Computed values

When Ti2TaAl3 (space group Cmmm) is calculated with PBEsol, the electron-phonon resistivity at 300 K is 20.6 μΩ·cm.

We ran PET-OMAD-S (machine-learned potential) on Al4PSb3 (space group Amm2, #38) and found that its formation enthalpy is -0.18 eV atom⁻¹.

When CrFeF6 (space group R-3, #148) is calculated with HISS (remark: not the ground state), the V/N is 13.2 Å³/atom.

When BaSrPdO2Se (space group I4/mmm, #139) is calculated with PBEsol, the elastic stiffness coefficient c33 is 82.17 GPa, the elastic stiffness coefficient c44 is 17.85 GPa, the highest zone-center phonon frequency of the computed cell is 623.5 1/cm, the VRH Poisson's ratio is 0.307, the polycrystalline longitudinal elastic wave velocity v_l is 4.272 km/s and the aggregate shear-wave velocity V_S is 2.253 km/s.

We ran r2SCAN+rVV10 on ReTe2 (space group P-6m2, #187) (remark: without LO-TO splitting) and found that its ω_max(Γ) is 226 1/cm.

We ran r2SCAN on Sc3Al2N5 (space group I4/mmm) and found that its formation enthalpy is -1.76 eV atom⁻¹.

When Hf2GaC (space group R-3m, #166) (+1.5% uniaxial deformation along [11-20]) is calculated with r2SCAN, the electronic DOS in a window of about ±0.2 eV centered on the Fermi energy is 0.263 states/eV per atom, the mean carrier speed at the Fermi energy is 6.857 10⁵ m/s, the strain energy is 2.931 meV atom⁻¹ and the tension-positive uniaxial stress is 3.877 GPa.

When beta-ZrSi (+1.2% uniaxial deformation along [010]) is calculated with PET-OMat-S (machine-learned potential), the lowest optical phonon frequency at Γ (imaginary shown as negative) is 151.5 1/cm.

We ran r2SCAN on In3BN3P (space group P3m1, #156) (biaxially strained by +2% in the (11-20) plane) and found that its calculated bandgap is 0.00 eV.

We ran MACE-MPA-0 (machine-learned potential) on enargite Cu3AsS4 (biaxially strained by -0.5% in the (100) plane) and found that its lowest optical phonon frequency at Γ (imaginary shown as negative) is 56.47 1/cm.

When LaPt2Au (space group P4/mmm, #123) is calculated with LDA, the formation enthalpy is -0.72 eV atom⁻¹.

When SiC (space group Pnnm, #58) is calculated with HSE06, the calculated minimum direct band gap is 2.846 eV. When SiC (cubic, F-43m) is measured, the smallest direct gap is 6.0 eV (300 K).

When NbMoCuAl5 (space group Pmm2, #25) is calculated with PBEsol, the V/N is 14.8 Å³/atom.

We ran revTPSS on SrGaSb (space group P3m1) and found that its formation enthalpy is -0.65 eV atom⁻¹.

When HgZnTe2 (space group P-4m2, #115) is calculated with Stillinger-Weber (force field), the lowest optical phonon frequency at Γ (imaginary shown as negative) is 39.40 1/cm.

When LaY2NC2 (space group P-3m1, #164) is calculated with RPA@r2SCAN (remark: doubtful: it includes the strain energy of another functional's geometry), the formation enthalpy is -0.52 eV atom⁻¹.